Calculated properties

Q: What does PBE give for the (11-20) surface of TaMoN2 (space group P63/mmc) (5.8 Å film)?
A: The electron work function is 3.9 eV.

Task: estimate the PBE result for a (010) slab of Nb₃V₂N₅ (space group Amm2, no. 38) (14.3 Å thick film).
Answer: density of states within about 0.2 eV of the Fermi energy 0.373 states/eV per atom